cubic GdPdBi in F-43m, at a temperature of 600 K
functional: r²SCAN+rVV10
frequency at which the normalised accumulated lattice thermal conductivity for 100 nm crystallites reaches 50%: 62 1/cm
frequency at which the normalised accumulated lattice thermal conductivity for 100 nm crystallites reaches 90%: 113 1/cm

monoclinic Sr3Ge2N2 in P21/m, electrons
functional: HSE06 + SOC
absolute Seebeck coefficient S(T = 900 K) at doping level N = 1e+18 cm⁻³: -8 uV/K
absolute Seebeck coefficient S(T = 900 K) at doping level N = 1e+19 cm⁻³: -8 uV/K
absolute Seebeck coefficient S(T = 900 K) at doping level N = 1e+20 cm⁻³: -8 uV/K
absolute Seebeck coefficient S(T = 900 K) at doping level N = 1e+21 cm⁻³: -4 uV/K